Computed values

C6H2F4O2 (space group P2_1/c), +3% (010) biaxial strain, out-of-plane dimension fixed
functional: GLLB-SC
remark: doubtful
hole conductivity effective mass (directional harmonic mean): 8.843 m_0

Br3CF3Ge (space group C2/m), at 3 gigapascals
functional: r2SCAN+rVV10
remark: doubtful
hole conductivity effective mass (directional harmonic mean): 1.516 m_0

CS2 (carbon bisulfide) (space group P4_2/mnm)
functional: DFT (LDA)
remark: doubtful
hole conductivity effective mass (directional harmonic mean): 0.922 m_0

AgMnZnAsTe4 (space group I-4)
functional: BEEF-vdW
hole conductivity effective mass (directional harmonic mean): 0.689 m_0
max. atomic spin moment ms: 4.202 Bohr magnetons

davemaoite (monocalcium silicate) (space group Pm-3m), -4.5% uniaxial deformation along [001], cell otherwise fixed
functional: rMGGAC
remark: doubtful
hole conductivity effective mass (directional harmonic mean): 0.908 m_0

BiO8SbSrZr (space group Cm)
functional: DFT (r2SCAN)
hole conductivity effective mass (directional harmonic mean): 2.658 m_0

AlGaSe3 (space group Cmc2_1), biaxially strained by +2.4% in the (010) plane
functional: r2SCAN+D3(BJ)
hole conductivity effective mass (directional harmonic mean): 0.521 m_0
strain energy: 11.90 meV/atom
average of the two in-plane principal stresses (tension taken as positive): 3.441 GPa

B4SbAsP2 (space group Pm), +3% shear strain between [010] and [001]
functional: DFT (PBEsol)
remark: doubtful: the gap is so narrow that the bands may be inverted
hole conductivity effective mass (directional harmonic mean): 0.335 m_0

C12H16NiO2Se8 (space group P-1), same cell size and shape as C12H16NiO2S8
functional: rVV10
remark: doubtful
hole conductivity effective mass (directional harmonic mean): 1.973 m_0

Ag2O3SeSiSr (space group P1)
functional: TASK
hole conductivity effective mass (directional harmonic mean): 0.996 m_0

B-tantalum(V) oxide (space group C2/c)
functional: DFT (PBEsol)
hole conductivity effective mass (directional harmonic mean): 3.869 m_0

Mg2SiO4 (space group C2/m)
functional: DFT (r2SCAN)
hole conductivity effective mass (directional harmonic mean): 4.388 m_0
median ħω of optical transitions: 13.30 eV